DFT results

| Compound | Case | Method | Remark | Result |
|---|---|---|---|---|
| (101) surface of α-cristobalite SiO2 with 4.9 Q³ silanols/nm² | band of the antisymmetric C-H stretch of CH3 bonded to N (the lower in wavenumber of 2 such; 3 modes per cell) at the reacting site after the step O-Hf(C5H5)(NMe2)2* → O-HfH(C5H5)(NMe2)* + MeN=CH2 (earlier: HfCp(NMe2)3 binds at O-H and loses NMe2 as HNMe2), cell area 1.6 nm² | DFT (PBEsol) | such values missed their lab check in r2SCAN+rVV10; the product may have lower forms | intensity-weighted harmonic frequency ΣI_iω_i/ΣI_i 2947 cm^-1 |
| low-density amorphous structure of InGaZnO4 at 5.53 grams per cubic centimetre | O atom (bonded to 2 Ga and 1 Zn at 1.83 to 2.02 Å), non-defective cell, melt-quench realization 8 | LAK on r2SCAN geometries | such values missed their lab check; a learned potential made the glass | ¹⁷O quadrupole coupling constant (C_Q) 4.33 MHz |
| H-covered Si(001)-2×1, with its top layer of Ge | reaction H* + H* → H2(g) (recombinative desorption; both atoms leave one Ge atom) with both atoms from the first of two neighbouring top atoms that aren't dimerised (GeH-H and GeH-H), 2.36 nm² surface cell | transition-state theory on rev-vdW-DF2//r2SCAN+rVV10 | r2SCAN+rVV10 missed its lab check on barriers | decadic logarithm of the kinetic constant for passing over the barrier, k in s⁻¹, at 400 °C 2.7; decadic logarithm of the kinetic constant for passing over the barrier, k in s⁻¹, at 600 °C 5.3; decadic logarithm of the kinetic constant for passing over the barrier, k in s⁻¹, at 800 °C 6.9; decadic logarithm of the kinetic constant for passing over the barrier, k in s⁻¹, at 1000 °C 8.0 |
| amorphous Ga2O3 (a-Ga2O3) | O atom (bonded to 3 Ga; 2.89 Å from the defect) at an O vacancy holding two H (charge +2; as one H on metal and a hydroxyl; the missing O was bonded to 3 Ga; nearest metals Ga at 1.8 Å, Ga at 1.9 Å, Ga at 2.2 Å, Ga at 2.8 Å and Ga at 2.9 Å) | LAK on r2SCAN geometries | such values missed their lab check; a learned potential made the glass | ¹⁷O quadrupole coupling constant (C_Q) 5.14 MHz |